DFT results

AlMe3 adsorbed on amorphous Ta2O5 with 4.7 OH per nm², coverage 0.79 per nm², intact by ωB97M-V//r2SCAN+rVV10 (remark: not checked against measurements; one small patch, and a learned potential made the glass; counts from the monomer, though the vapour can be largely dimers; the surface is metastable, as it has a lower form) => adsorption energy (negative if bound) -1.74 eV
clean tungsten (110) surface, reaction HfCp(NMe2)3 → C11H22HfN3* + H* (by C-H scission; HfCp(NMe2)3 = (cyclopentadienyl)tris(dimethylamido)hafnium) at a full inhibitor layer of ethanethiol (bound by EtSH → C2H5S* + ½ H2; 6.1 per nm²), 1.48 nm² cell, gas at 10 Pa by transition-state theory on r2SCAN+rVV10 (remark: not checked against measurements; a product has no bond to the surface, and might desorb; an unconfirmed saddle; with estimated vibrations) => log10 of the reverse rate constant in s⁻¹ at 250 °C -4.0
(La, W) co-doped monoclinic HfO$_2$ (P21/c) with 12.5% La and 6.25% W on the cation sites, stress-free, one quasi-random Hf26La4W2O64 cell by HSE06 on r2SCAN+rVV10 geometries (remark: not checked against measurements; the monoclinic phase is strongly distorted) => ΔE relative to the polar Pca2_1 phase -61.8 meV per formula unit
single Cd atom on freestanding pristine monolayer InSe by r2SCAN+rVV10 (remark: not checked against measurements) => barrier to cross the sheet from its landing position 1.63 eV